compound & system & method & remark & result \\
\hline
amorphous In-Ga-Zn oxide (In:Ga:Zn = 1:4:1) & O atom (neighbours Ga at 1.90 Å (which has 4 O), Ga at 1.93 Å (5 O), Ga at 2.01 Å (5 O), Zn at 2.05 Å (4 O); 2.34 Å from the defect) at an O vacancy (charge 0; the missing O was bonded to 1 In, 1 Ga and 2 Zn; nearest metals Zn at 1.7 Å, In at 1.7 Å, Zn at 1.8 Å, Ga at 2.4 Å and Ga at 3.6 Å), 1 eV broadening, energy scale calibrated to ZnO's measured peak & r2SCAN with a full core hole & such values missed their lab check; a learned potential made the glass & onset of the O K-edge absorption (where the cross-section reaches 0.25 Mb) 533.02 eV; centroid of the O K-edge absorption (over 528 to 548 eV) 539.25 eV; peak energy of the O K-edge absorption (1st of 3 peaks) 534.9 eV; peak energy of the O K-edge absorption (2nd of 3 peaks) 541.9 eV; peak energy of the O K-edge absorption (3rd of 3 peaks) 544.7 eV \\
Ga-Zn-O in the amorphous phase (Ga:Zn at. ratio 2:1) & O atom (neighbours Ga at 1.83 Å (which has 4 O), Zn at 1.86 Å (4 O), Zn at 1.95 Å (4 O)), defect-free, melt-quenched sample 6, broadened by 1 eV, energy scale aligned to the experimental peak of ZnO & LAK with a full core hole on r2SCAN geometries & such values missed their lab check; a learned potential made the glass & onset of the O K-edge absorption (where the cross-section reaches 0.25 Mb) 532.13 eV; centroid of the O K-edge absorption (over 528 to 548 eV) 538.78 eV; peak energy of the O K-edge absorption (1st of 3 peaks) 533.6 eV; peak energy of the O K-edge absorption (2nd of 3 peaks) 536.1 eV; peak energy of the O K-edge absorption (3rd of 3 peaks) 538.4 eV \\
amorphous Ga-Zn oxide (Ga:Zn = 1:1) & O atom (neighbours Ga at 1.85 Å (which has 4 O), Zn at 1.92 Å (4 O), Zn at 2.04 Å (5 O)), defect-free, quenched sample 2, 1 eV broadening, energy scale calibrated to ZnO's measured peak & LAK with a full core hole on r2SCAN geometries & such values missed their lab check; a learned potential made the glass & onset of the O K-edge absorption (where the cross-section reaches 0.25 Mb) 531.87 eV; centroid of the O K-edge absorption (over 528 to 548 eV) 538.51 eV; peak energy of the O K-edge absorption (1st of 4 peaks) 534.0 eV; peak energy of the O K-edge absorption (2nd of 4 peaks) 538.7 eV; peak energy of the O K-edge absorption (3rd of 4 peaks) 542.4 eV; peak energy of the O K-edge absorption (4th of 4 peaks) 546.1 eV \\
amorphous In-Zn oxide (In:Zn = 1:1) & O atom (neighbours In at 2.03 Å (which has 4 O), In at 2.23 Å (5 O), In at 2.30 Å (6 O), In at 2.32 Å (6 O)), defect-free, quenched sample 6, 1 eV broadening, energy scale calibrated to ZnO's measured peak & r2SCAN with half a core hole & such values missed their lab check; a learned potential made the glass & onset of the O K-edge absorption (where the cross-section reaches 0.25 Mb) 530.44 eV; centroid of the O K-edge absorption (over 528 to 548 eV) 538.31 eV; peak energy of the O K-edge absorption (1st of 5 peaks) 532.5 eV; peak energy of the O K-edge absorption (2nd of 5 peaks) 534.2 eV; peak energy of the O K-edge absorption (3rd of 5 peaks) 537.4 eV; peak energy of the O K-edge absorption (4th of 5 peaks) 539.9 eV \\